{"compound": "La2W3O12", "space_group": "C2/c, no. 15", "system": "Pb substituting for W (4-fold site), 1 in 6", "method": "TM", "M_tot per cell [μB]": 2, "largest atomic spin magnetic moment [μB]": 0.434}
{"compound": "TaAg2Pt2", "space_group": "Cm", "method": "SevenNet-0 (machine-learned potential)", "transverse acoustic velocity vT in polycrystalline form [km/s]": 1.692, "Debye temperature from elastic constants [K]": 223.3}
{"compound": "Cs3PoSe", "space_group": "P-6, no. 174", "system": "Sb substituting for Po (site 2 of 2), 1 in 6", "method": "DFT-HSE06", "substitution energy E_sub [eV]": 2.28}
{"compound": "CaIr2Sn2", "space_group": "Cmme, no. 67", "system": "Zr substituting for Ca, 1 in 6", "method": "vdW-DF3-opt2", "electronic DOS in a window of about ±0.4 eV centered on the Fermi energy [states/eV per atom]": 0.444}
{"compound": "Co2IrCu3Al3", "space_group": "Fmm2", "method": "DFT-PBEsol", "ΔEf [eV/atom]": -0.28}
{"compound": "V2TaNb2C5", "space_group": "C2/m, no. 12", "system": "(110) facet, 11.6 Å film", "method": "r2SCAN+rVV10", "surface energy per unit area [J/m^2]": 3.49}
{"compound": "W3Mo4", "space_group": "I4/mmm, no. 139", "system": "neutral Mo vacancy (site 1 of 2), 35-atom cell, Mo-rich", "method": "DFT-HSE06", "remark": "doubtful: it includes the strain energy of another functional's geometry", "ΔEf [eV]": 4.04}
{"compound": "NaInSi2O6 pyroxene", "system": "B substituting for Si, 1 in 8", "method": "DFT-PBEsol", "remark": "doubtful: two programs disagree under PBEsol", "substitution energy E_sub [eV]": 4.01}
{"compound": "ScHf4Rh5", "space_group": "P4/mmm", "method": "DFT-HSE06", "calculated bandgap energy [eV]": 0.00}
{"compound": "BaPt2As2", "space_group": "I4/mmm", "method": "DFT-r2SCAN", "volume [Å³/atom]": 21.0}
{"compound": "BaPdAgZn", "space_group": "R3m, no. 160", "method": "DFT-PBEsol", "min. optical phonon freq. at Γ (imag. as negative) [cm^-1]": 56.23}
{"compound": "Pb4CdS3Se2", "space_group": "I4mm, no. 107", "method": "DFT-HSE06", "calculated bandgap energy [eV]": 0.78}
{"compound": "La3AuGa2", "space_group": "P4/mmm, no. 123", "method": "PET-MAD-S 1.6 (machine-learned potential)", "compression modulus [GPa]": 54}
{"compound": "CaMg2AsSb", "space_group": "P3m1, no. 156", "system": "(11-20) facet, 13.5 Å film", "method": "CHGNet 0.3.0 (machine-learned potential)", "surface energy per unit area [J/m^2]": 0.35}
{"compound": "TaNb6MoC4", "space_group": "P3m1", "system": "neutral C vacancy (site 2 of 4), 48-atom cell", "method": "DFT-PBEsol", "electronic DOS in a window of about ±0.4 eV centered on the Fermi energy [states/eV per atom]": 0.540}
{"compound": "Ca3Al2Si2", "space_group": "Immm, no. 71", "system": "(010) facet, 11.1 Å film", "method": "r2SCAN+rVV10", "work function [eV]": 3.54}